First-principles data

compound  symmetry  case  theory  remark  (V − V0)/V0 [%]
NiCoRuSi6  I4mm, #107  under an applied pressure of 1.5 GPa  r2SCAN  -  -0.796
Pb8C7Ge  P3m1  at 6 GPa  rev-vdW-DF2  -  -6.679
ZrGeO4  I-4m2, #119  under an applied pressure of 4 GPa  PBEsol  -  -2.100
Sn2SiC  R3m, #160  under an applied pressure of 6 GPa  r²SCAN+rVV10  -  -6.965
HgCdK2Cl6  P4/mmm, #123  under an applied pressure of 1.5 GPa  PBEsol  -  -3.818
NiCu2Zn  P4/mmm  at 4 GPa  PBE  -  -2.591
Mg3YSi2  P6/mmm, #191  under an applied pressure of 1.5 GPa  PBEsol  -  -2.280
Ge2SeTe  P4/mmm, #123  under an applied pressure of 2 GPa  r2SCAN  -  -3.210
InYN2  P-3m1, #164  under an applied pressure of 4 GPa  PBEsol  -  -2.185
Si5Ge4Sn  R3m, #160  under an applied pressure of 2 GPa  r2SCAN  -  -2.387
GeSiCSn  P3m1, #156  under an applied pressure of 4 GPa  PBEsol  -  -4.041
WTiCN  P3, #143  under an applied pressure of 10 GPa  PBE  -  -3.595
MoO2Se  P4/mmm, #123  under an applied pressure of 5 GPa  PBE  -  -3.470
SnAl2BaO6  P4/mmm, #123  under an applied pressure of 4 GPa  PBEsol  -  -2.168
SnSiGe2  P3m1, #156  under an applied pressure of 6 GPa  PBE  -  -8.369
SrAs2O6  P-31m, #162  under an applied pressure of 2 GPa  LDA  -  -1.574
CaHg2Sb2  I4/mmm  at 4 GPa  PBEsol  doubtful  -9.062
Hf2WSiO8  P3m1, #156  under an applied pressure of 8 GPa  PBEsol  -  -7.643
Sr2TiHfO6  P4/mmm  at 3 GPa  PBE  -  -1.751
Zn2HgSeTe2  P3m1, #156  under an applied pressure of 2 GPa  PBEsol  -  -3.679
AuSbO2  R-3m, #166  under an applied pressure of 5 GPa  PBEsol  -  -4.441
TiScLa2O6  P4/mmm, #123  under an applied pressure of 4 GPa  PBE  -  -2.275
Mg2AsBr  R3m  at 8 GPa  PBE  -  -20.48
GeSi2N4  R3m, #160  under an applied pressure of 10 GPa  LDA  -  -3.132